{"compound": "non-crystalline InGaZnO₄ formed by cooling at 270 kelvin per picosecond", "system": "In atom (bonded to 5 O; to 6 O without the defect; 2.65 Å from the defect) at an O vacancy holding one H (charge -1; as H on metal; the missing O was bonded to 2 In and 2 Zn; nearest metals Zn at 1.7 Å, Zn at 1.9 Å, In at 2.7 Å, In at 2.7 Å and Ga at 3.2 Å)", "method": "LAK on r2SCAN geometries", "remark": "such values missed their lab check, which had only other elements; a learned potential made the glass; metals trap two of the electrons, and in HSE06 such forms are almost never as stable as charge +1; includes a lasting rearrangement of the glass", "¹¹⁵In C_Q [MHz]": 336}